Simulation summary

We ran r2SCAN+rVV10 on the (100) surface plane of AgGeS2Se in C2/m (outermost layer S, subsurface S and Ag) and found that its surface energy σ is 0.20 J/m². We ran r2SCAN+U+rVV10 on the (010) surface plane of Tl2MnF5·H2O in Cmcm (outermost layer 2 F, subsurface 2 Tl) and found that its surface energy σ is 0.37 J/m².